First-principles data

When Ni on Al's site in wurtzite AlN [P63mc] (charge +1, spin 1, about C3v symmetry, nucleus: N with 1 Ni at 1.93 Å and 3 Al at 1.94 Å, 1.93 Å from the atom with the most spin) is calculated with PBEsol on HSE06 geometries (remark: may be spin-contaminated), the isotropic ¹⁴N hfcc is 1.71 MHz, the ¹⁴N anisotropic hyperfine constant b (A∥ = a + 2b) is -1.56 MHz, the ¹⁴N quadrupole coupling constant e²qQ/h is 4.26 MHz and the spin-up minus spin-down electron count in the atom's Voronoi cell is 0.009 electrons.